First-principles data

## gas-phase dissociation MoCp2F⁺ → MoCp2⁺ + F
ωB97M-V//ωB97X-D3(BJ) results
remark: not checked against measurements
D(0 K): 4.25 eV

## H⁻ formation from gas-phase SnH3(OH)⁻ by neutral loss of SnH2(OH)
ωB97M-V//ωB97X-D3(BJ) results
remark: not checked against measurements; the ion is at best metastable
D(0 K): 2.29 eV

## gas-phase dissociation GaH2(SiMe3)⁺ → GaH2⁺ + SiMe3
ωB97M-V//ωB97X-D3(BJ) results
remark: not checked against measurements
D(0 K): 1.98 eV

## gas-phase dissociation P(OEt)⁻ → P⁻ + OEt
ωB97M-V//ωB97X-D3(BJ) results
remark: not checked against measurements; a structure keeps a stray imaginary mode
D(0 K): 3.22 eV

## the gas-phase dissociation CuCl(NMe3)⁺ → Cu(NMe3)⁺ + Cl
ωB97M-V//ωB97X-D3(BJ) results
remark: not checked against measurements; the double hybrid and the other functionals disagree
D(0 K): 1.98 eV

## Cl⁻ formation from gas-phase CClI⁻ by neutral loss of CI
ωB97M-V//ωB97X-D3(BJ) results
remark: not checked against measurements
D(0 K): 1.80 eV

## gas-phase dissociation SnCp⁺ → Sn + Cp⁺
ωB97M-V//ωB97X-D3(BJ) results
remark: not checked against measurements; an atom's spin-orbit lowering may be too small
D(0 K): 5.55 eV

## gas-phase dissociation Ni(O2CH)2⁺ → Ni(O2CH) + O2CH⁺ (rearranged)
ωB97M-V//ωB97X-D3(BJ) results
remark: not checked against measurements
D(0 K): 1.74 eV

## gas-phase dissociation Rh(CNMe)⁻ → Rh⁻ + CNMe, CNMe: methyl isocyanide
ωB97M-V//ωB97X-D3(BJ) results
remark: not checked against measurements; unsure, as CCSD(T) disagrees; an atom's spin-orbit lowering may be too small
D(0 K): 1.50 eV

## gas-phase dissociation TaCl2(NMe2)⁻ → TaCl(NMe2)⁻ + Cl
ωB97M-V//ωB97X-D3(BJ) results
remark: not checked against measurements; a ground state's spin is unsure
D(0 K): 4.96 eV

## the gas-phase dissociation SiCl3(NHMe)⁻ → SiCl2(NHMe) + Cl⁻
ωB97M-V//ωB97X-D3(BJ) results
remark: not checked against measurements
D(0 K): 1.51 eV

## the gas-phase dissociation GeF(OH)2⁺ → GeF(OH) + OH⁺
ωB97M-V//ωB97X-D3(BJ) results
remark: not checked against measurements
D(0 K): 6.44 eV

## gas-phase dissociation SnMe3(OH)⁻ → SnMe3⁻ + OH
ωB97M-V//ωB97X-D3(BJ) results
remark: not checked against measurements; the ion is at best metastable
D(0 K): 2.12 eV

## gas-phase dissociation BH2Ph⁺ → BH2⁺ + Ph
ωB97M-V//ωB97X-D3(BJ) results
remark: not checked against measurements
D(0 K): 4.24 eV

## the gas-phase dissociation InH3(py)⁺ (in loosely held pieces) → InH2(py) + H⁺, py: pyridine
ωB97M-V//ωB97X-D3(BJ) results
remark: not checked against measurements
D(0 K): 9.20 eV

## the gas-phase dissociation SiEtF3⁻ → SiEtF2⁻ + F
ωB97M-V//ωB97X-D3(BJ) results
remark: not checked against measurements; the ion is at best metastable; a dipole-bound anion wouldn't show in this basis
D(0 K): 4.40 eV

## gas-phase dissociation AlCl(NMe3)⁺ → Al(NMe3)⁺ + Cl
ωB97M-V//ωB97X-D3(BJ) results
remark: not checked against measurements
D(0 K): 2.76 eV

## the gas-phase dissociation SiCl2(CO)⁺ → SiCl(CO) + Cl⁺
ωB97M-V//ωB97X-D3(BJ) results
remark: not checked against measurements
D(0 K): 8.09 eV

## removal of one neutral bromine atom from PdOBr⁺ in vacuum to leave PdO⁺
ωB97M-V//ωB97X-D3(BJ) results
remark: not checked against measurements; a ground state's spin is unsure; spin-contaminated
D(0 K): 1.29 eV

## gas-phase dissociation GeCl3(dmp)⁺ → GeCl3 + dmp⁺ (rearranged), dmp: 3-dimethylaminopropyl
ωB97M-V//ωB97X-D3(BJ) results
remark: not checked against measurements
D(0 K): 0.50 eV

## CuCl(N2)⁺ → Cl⁺ + Cu(N2) in the gas phase
ωB97M-V//ωB97X-D3(BJ) results
remark: not checked against measurements; a ligand is only loosely held, with no true bond
D(0 K): 7.90 eV

## the gas-phase dissociation MoCp(NH2)⁻ → Mo(NH2) + Cp⁻
ωB97M-V//ωB97X-D3(BJ) results
remark: not checked against measurements; a structure keeps a stray imaginary mode
D(0 K): 2.45 eV

## H⁻ formation from gas-phase GeHI⁻ by neutral loss of GeI
ωB97M-V//ωB97X-D3(BJ) results
remark: not checked against measurements
D(0 K): 3.49 eV

## removal of one neutral chlorine atom from NbF2Cl⁺ in vacuum to leave NbF2⁺
ωB97M-V//ωB97X-D3(BJ) results
remark: not checked against measurements
D(0 K): 3.97 eV